[perturbation theory (r2SCAN)] ordered CdGe0.5Si0.5P2 (I-4, no. 82), temperature: 600, bands: hse06, carriers: holes, doping: 19: electronic dielectric constant supplied to AMSET = 10.2